tetragonal CdZnSe2 in P-4m2 | r²SCAN | formation energy -0.79 eV per atom
orthorhombic La3CuO in Cmcm | r²SCAN | formation energy -1.25 eV per atom
monoclinic TiV4W in C2/m, spin-paired calculation | r²SCAN | formation energy 0.02 eV per atom
monoclinic AgGeSiAs3 in Cm | HSE | formation energy 0.00 eV per atom
triclinic Sc7ZrMo12O48 in P1 | r²SCAN | formation energy -2.65 eV per atom
rhombohedral Y4As3 in R-3m | r²SCAN | formation energy -1.51 eV per atom
orthorhombic BaLaCuS3 in Cmcm | r²SCAN | formation energy -1.99 eV per atom
tetragonal Ti6C2N in P42/mnm | r²SCAN | formation energy -0.99 eV per atom
Sr7W4O19 in C2/m | HSE | formation energy -2.73 eV per atom
monoclinic FeSb3O7 in P21 | r2SCAN+rVV10 | formation energy -1.47 eV per atom
LiCu5B12O24 in I-4 | r²SCAN | formation energy -2.13 eV per atom
LaAgOTe in P4/nmm | r2SCAN+rVV10 | formation energy -2.13 eV per atom
tetragonal LaPdGa6 in P4/mmm | r²SCAN | formation energy -0.58 eV per atom
orthorhombic K2AuP in Cmcm | r2SCAN+rVV10 | formation energy -0.58 eV per atom
triclinic Ag8Ga7SbSe8S8 in P1 | r2SCANh | formation energy -0.55 eV per atom
orthorhombic CuIn3As2Se2 in Cmm2 | r2SCAN+rVV10 | formation energy -0.43 eV per atom
triclinic Ga2Si3O8 in P-1 | r²SCAN | formation energy -2.54 eV per atom
orthorhombic hafnium monosilicide in Cmcm | r²SCAN | formation energy -0.85 eV per atom; vs experimental value: HfSi (Pnma): formation enthalpy = -142.26 kJ/mol
cubic W3Mo in Fm-3m | r²SCAN | formation energy -0.01 eV per atom
tetragonal Cu4SiP8 in I41/a | r²SCAN | formation energy -0.18 eV per atom
CaMg9Au2 in I41/amd | r²SCAN | formation energy -0.29 eV per atom
rhombohedral Sr8Ca18HgO27 in R-3m | r²SCAN | formation energy -3.02 eV per atom
LiAlTe2 in I-42d | optB86b-vdW | formation energy -0.71 eV per atom
orthorhombic CaVO3 | r2SCAN+U | formation energy -2.94 eV per atom
La5Si3 in P63/mcm | r2SCAN+rVV10 | formation energy -0.65 eV per atom
triclinic Li4Ti2V3O10 in P-1 | r2SCAN+U | formation energy -2.69 eV per atom
orthorhombic BaAu2SiSe4 in C2221 | r2SCAN+rVV10 | formation energy -0.85 eV per atom
Mg26SnSe27 in Fm-3m | r2SCANh | formation energy -1.45 eV per atom
hexagonal Mn10Sn3Ge3 in P-62m | r²SCAN | formation energy -0.03 eV per atom
monoclinic Tb3Co2Ge4 in C2/m | r²SCAN | formation energy -0.67 eV per atom
Cd4Te3S in Pmm2 | HSE06+D3 | formation energy -0.52 eV per atom
NdAsO4 in I41/a | r²SCAN | formation energy -2.57 eV per atom